First-principles data

a free-standing (110) film of 16 cation layers cut from polar orthorhombic (Pca21) ZrO2, polar axis c, bare
functional: one-shot HSE06 on r2SCAN+rVV10 orbitals and geometries
remark: not checked against measurements
surface energy per unit area (mean of both faces): 1.53 J/m^2
E − E(bulk monoclinic P21/c): 284.7 meV per cation
relative energy of the parent bulk polymorph, referenced to bulk monoclinic P21/c: 62.4 meV per cation

slab model of the monoclinic HfO2 (001) surface (P21/c, free-standing, 6 cation layers), 1 × (O → 2 Cl) per face per cell, cell area 26 Å²
functional: one-shot HSE06 on r2SCAN+rVV10 orbitals and geometries
remark: not checked against measurements
surface energy per unit area (mean of both faces, relative to the crystal and free HCl and H2O at 0 K): 0.76 J/m^2
excess energy over the bulk monoclinic (P21/c) polymorph and free HCl and H2O molecules at 0 K: 209.5 meV per cation
formation energy of the Cl-substituted slab from the clean slab and HCl with loss of H2O, per O replaced by 2 Cl (negative if favourable): -1.403 eV
change in ionization potential relative to the bare film (from the bulk VBM, averaged over both surfaces): 0.61 eV

T-phase (P42/nmc) Hf0.5Zr0.5O2 (112) film with 8 layers of metal ions and vacuum on both sides, Miller indices referred to a 3.6 × 3.6 × 5.2 Å cell, alternating Hf and Zr planes, 3 HF adsorbed per 37 Å² cell on each surface
functional: r2SCAN on r2SCAN+rVV10 geometries
remark: not checked against measurements; it may have no barrier to the lower form; only metastable
surface energy per unit area (mean of both faces, relative to the crystal and free HF at 0 K): -1.04 J/m^2
energy with respect to the bulk monoclinic (P21/c) phase and isolated HF at 0 K: -184.4 meV per cation

MoSi2, (2 1 -1) surface, C11b structure, unreconstructed, vicinal to (110), lowest-energy edge termination in PBEsol at midway chemical potentials, whose least coordinated atom is Si with 5 neighbours, stoichiometric
functional: LDA on rescaled PBEsol geometries
remark: not checked against measurements
surface energy per unit area: 2.66 J/m^2

RhSi in Pnma, (111) surface, outer planes as cut: Rh/Si2/Rh/Si at depths of 0.0/0.1/0.3/0.4 Å, axes: 5.6 × 3.1 × 6.4 Å
functional: RPBE//rev-vdW-DF2
remark: not checked against measurements
surface energy per unit area: 1.83 J/m^2

ZrSi2 in Cmcm, (021) surface, outer planes as cut: Si/Zr/Zr/Si at depths of 0.0/0.7/0.9/1.6 Å, axes: 3.7 × 14.8 × 3.7 Å
functional: rev-vdW-DF2
remark: not checked against measurements
surface energy per unit area (at mid-range chemical potentials): 2.05 J/m^2
surface energy per unit area (Si-poor limit): 2.02 J/m^2
surface energy per unit area (Si-rich limit): 2.08 J/m^2

(10-10)-cut slab of B4 (wurtzite, P63mc) ZnO with 6 cationic layers and vacuum on both sides, biaxially strained by -2%, no adsorbates
functional: one-shot HSE06 on r2SCAN+rVV10 orbitals and geometries
remark: not checked against measurements
surface energy per unit area (mean of both faces, relative to the equally strained crystal): 1.11 J/m^2
energy relative to the bulk wurtzite (P63mc) phase without strain: 205.0 meV per cation
energy of the equally strained crystal that it was cut from relative to the bulk wurtzite (P63mc) phase without strain: 17.9 meV per cation

orthorhombic Ni2Si (dinickel silicide) in Pnma, (102) face, outer planes as cut: Ni/Si/Si/Si at depths of 0.0/0.2/0.3/0.4 Å, axes: 5.0 × 3.7 × 7.0 Å
functional: RPBE//rev-vdW-DF2
remark: not checked against measurements
surface energy per unit area (at mid-range chemical potentials): 1.70 J/m^2